Calculated properties

| crystal | system | functional | remark | force pulling the departing fragment back (at 11.8 fs) [eV/Å] | force pulling the departing fragment back (at 23.8 fs) [eV/Å] | force pulling the departing fragment back (at 35.8 fs) [eV/Å] | force pulling the departing fragment back (at 52.3 fs) [eV/Å] | force pulling the departing fragment back (at 70.3 fs) [eV/Å] | force pulling the departing fragment back (at 94.3 fs) [eV/Å] |
|---|---|---|---|---|---|---|---|---|---|
| hydroxylated monoclinic HfO2(-111), with 2.3 terminal OH, 2.3 bridging OH and 2.3 H2O per nm² | recoil ejection of Hf from the surface, kick along the outward normal to the Hf atom, which has 6 Hf-O bonds to the surface and lies 2.31 Å below the highest atom, 1.31 nm² cell at 0 K, one trajectory after a recoil of 20.85 eV, the departing fragment being the kicked atoms with any ligands that hung on them, less any that have broken away | r2SCAN molecular dynamics | may be off, as the trajectory didn't conserve energy well | 7.15 | 8.19 | 7.54 | 4.44 | 5.41 | 3.16 |